Computed values

4H-SiC, platinum at an interstitial site, 4H polytype, charge +1, spin 1/2, about C1 symmetry, nucleus: Pt with 3 C at 1.93 to 2.18 Å and 4 Si at 2.14 to 2.53 Å, part of the defect, 1.93 Å from the atom with the most spin
functional: DD-PBE0 on HSE06 geometries
remark: transition-metal guests' couplings missed their lab check; the orbital term is left out, and may be large
axial hyperfine parameter b for platinum-195 (defined by A∥ = a + 2b): -89.5 MHz

rock-salt MgO, substitutional platinum impurity at the magnesium site, charge 0, spin 1, about Oh symmetry, nucleus: Pt with 6 O at 2.23 Å, part of the defect and with the most spin
functional: r²SCAN on HSE06 geometries
remark: transition-metal guests' couplings missed their lab check; the orbital term is left out, and may be large; in a test radical the isotropic part was over 25% off the all-electron value
axial hyperfine parameter b for platinum-195 (defined by A∥ = a + 2b): 0.00 MHz